Simulation summary

## orthorhombic BiFeO3(110) surface, outermost layer Bi, subsurface a half-occupied layer of O, O and O
r2SCAN+U results
surface energy: 0.90 J/m2

## BeSiAsP(011) surface (I212121), outermost layer a half-occupied layer of As, subsurface Be
DFT-r2SCAN results
surface energy: 1.27 J/m2

## Sc3Zn5(101) surface (I4/mmm), outermost layer a half-occupied layer of Zn, subsurface Zn and Sc
DFT-r2SCAN results
surface energy: 1.51 J/m2

## CaCu2GaF8(110) surface (C2/m), outermost layer Cu, subsurface F
DFT-r2SCAN results
surface energy: 0.50 J/m2

## Li3DySb2(10-10) surface (P-3m1), outermost layer Li (out of LiSb), subsurface Sb (out of LiSb) and LiDy
DFT-r2SCAN results
surface energy: 0.77 J/m2

## Zr2Ni2In(110) surface (P4/mbm), outermost layer a half-occupied layer of In, subsurface Zr
DFT-r2SCAN results
surface energy: 1.87 J/m2

## BaRh2(100) surface (Fd-3m), outermost layer a half-occupied layer of Ba, subsurface 2 Rh
DFT-r2SCAN results
surface energy: 0.98 J/m2

## Sr2TmTaO6 (P21/c), (10-1) surface, ending in O over O and O
DFT-r2SCAN results
surface energy: 1.34 J/m2

## CsYP2O7 (P21/c), (010) surface, ending in O over O
DFT-r2SCAN results
surface energy: 0.84 J/m2

## alpha-Sr2Cu(BO3)2(10-1) surface, outermost layer O (out of BO), subsurface Sr, B (out of BO) and O
DFT-r2SCAN results
surface energy: 0.90 J/m2

## Cr3Co(111) surface (Pm-3n), outermost layer a half-occupied layer of Cr, subsurface Co
DFT-r2SCAN results
surface energy: 2.59 J/m2

## sulvanite Cu3NbSe4(100) surface, outermost layer a half-occupied layer of Cu, subsurface 2 Se
DFT-r2SCAN results
surface energy: 0.46 J/m2

## chalcopyrite ZnSnAs2(110) surface, outermost layer As, subsurface ZnSn
r2SCAN+rVV10 results
surface energy: 0.80 J/m2

## C12H16AgBF4N4O2(001) surface (P-4), outermost layer 2 H, subsurface 2 H, 2 C, 2 H (out of H2N2), C2O, 2 H, 2 C, 2 N (out of H2N2), 2 F and AgB
r2SCAN+rVV10 results
surface energy: 0.31 J/m2

## NiB4O7(100) surface (Cmcm), outermost layer O, subsurface B
r2SCAN+U results
surface energy: 0.92 J/m2

## SrSe2F10(40-1) surface (C2/c), outermost layer a half-occupied layer of F, subsurface SeF, F, F, a half-occupied layer of F, Sr, 2 F, F, F, SeF, SeF, F, F, 2 F and Sr
r2SCAN+rVV10 results
surface energy: 0.25 J/m2

## YNiSn(10-10) surface (P-62m), outermost layer a half-occupied layer of YNiSn, subsurface Sn
DFT-r2SCAN results
surface energy: 1.38 J/m2

## C11H18CdO10(101) surface (P-1), outermost layer H (out of CdC11H5O5), subsurface a half-occupied layer of H, O, 2 H, 2 H, a half-occupied layer of H, 2 O, CdC11H4O5 (out of CdC11H5O5) and 3 H
r2SCAN+rVV10 results
surface energy: 0.23 J/m2

## Cu2ZnGaTe4(101) surface (I-42m), outermost layer a half-occupied layer of Zn, subsurface Te
r2SCAN+rVV10 results
surface energy: 0.61 J/m2

## B1 ScSe(111) surface, outermost layer a half-occupied layer of Sc, subsurface Se
DFT-r2SCAN results
surface energy: 1.20 J/m2

## Mg2Au3Zn(100) surface (P4/mmm), outermost layer a half-occupied layer of Mg2Zn, subsurface 3 Au
DFT-r2SCAN results
surface energy: 1.22 J/m2

## C8H10BaN2O7 (C2/c), (11-1) surface, ending in H2O (out of CH4O2N) over CH, C (out of CO), O (out of CO), H, BaCO, CH2ON (out of CH4O2N) and CON
r2SCAN+rVV10 results
surface energy: 0.31 J/m2

## monoclinic YO(OH), (001) face, outermost layer O, subsurface H
DFT-r2SCAN results
surface energy: 0.42 J/m2

## Zr2Au2In(110) surface (P4/mbm), outermost layer a half-occupied layer of In, subsurface Zr
DFT-r2SCAN results
surface energy: 1.64 J/m2